DFT results

Ba2Cd (I4/mmm) by r2SCAN+rVV10 -> density of states at the Fermi energy 1.04 per eV per atom
MnFeSi2 (Fm-3m) by r2SCAN -> elastic tensor component C11 441 GPa, elastic tensor component C12 172 GPa, elastic tensor component C44 135 GPa
Ba(H2PO2)2 (Ccce) by r2SCAN+rVV10 -> hydrostatic pressure coefficient of the energy gap -332 meV/GPa, calculated bandgap volume deformation potential αV 5.17 eV, calculated aV (lowest direct gap) 4.81 eV, bulk modulus of elasticity 15.6 GPa
Sr2AgAu (Pmc21) by r2SCAN -> ρλ along the worst axis 31.1 ×10⁻¹⁶ Ω m²
LuNbB4 (P6/mmm) by r2SCAN -> Lu 5d PDOS per atom integrated over occupied states 2.3, lutetium 5d band centre (filled states only, Fermi level at zero) -3.92 eV, Lu 4f PDOS per atom integrated over occupied states 14, lutetium 4f band centre (filled states only, Fermi level at zero) -4.20 eV, Nb 4d PDOS per atom integrated over occupied states 4.0, niobium 4d band centre (filled states only, Fermi level at zero) -4.15 eV
Mg2RhAl3 (P63/mmc) by r2SCAN -> E_f -0.47 eV/atom
Ba2In7Sn (P-4m2) by r2SCAN -> unscreened Drude ħω_p 4.59 eV, minimum principal-axis bare plasma energy ħω_p,min 1.89 eV, lowest plasmon energy 10.51 eV, localised surface plasmon Q factor (−ε1/ε2) for 633 nm light 0.11, solar absorptance αs (opaque) 37 %, visible light transmission (VLT) through a 10 nm film 18 %
Ba2Pd4InGe3 (P-4m2) by r2SCAN -> Ba-site Vzz -1.82 ×10²¹ V/m², Ba-site field-gradient asymmetry parameter 0.28, magnitude of e²qQ/h at the Ba site 10.4 MHz, maximum barium nuclear quadrupole resonance (NQR) frequency 5.25 MHz, In-site Vzz -1.76 ×10²¹ V/m², In-site field-gradient asymmetry parameter 0.00
NaEr(PO4)F (C2/m) by r2SCAN -> bulk modulus K 122 GPa
Lu2CdSe4 (Fd-3m) by r2SCAN+rVV10 -> bulk modulus K 63 GPa
Ta2V3Pt (P63/mmc) by r2SCAN -> elastic tensor component C11 359 GPa, elastic tensor component C12 167 GPa, elastic tensor component C13 157 GPa, elastic tensor component C33 430 GPa, elastic tensor component C44 99.8 GPa
Gd3ZnO (Pm-3m) by r2SCAN -> unscreened Drude ħω_p 2.69 eV, lowest plasmon energy 8.86 eV, localised surface plasmon Q factor (−ε1/ε2) for 633 nm light 0.06, solar absorptance αs (opaque) 47 %, visible light transmission (VLT) through a 10 nm film 31 %, avg. Im ε_inter for λ from 800 to 2500 nm 28
KAcSnS4 (P21/m) by HSE06 -> calculated minimum direct band gap 3.30 eV, calculated SOC-corrected band gap 3.22 eV, calculated lowest direct bandgap including spin-orbit interaction 3.29 eV
SrLaIr (P21/m) by r2SCAN -> orbital-resolved DOS at EF for Sr 4d (eV⁻¹ per Sr atom) 0.37, orbital-resolved DOS at EF for La 5d (eV⁻¹ per La atom) 0.45, orbital-resolved DOS at EF for La 4f (eV⁻¹ per La atom) 0.034, orbital-resolved DOS at EF for Ir 5d (eV⁻¹ per Ir atom) 0.12
hcp Y (P63/mmc) by r2SCAN -> Y-site Vzz 0.79 ×10²¹ V/m², Y-site field-gradient asymmetry parameter 0.00
Rb2WI2Cl4 (I4/mmm) by r2SCAN+U+rVV10 -> conduction-band effective mass 2.80 m_e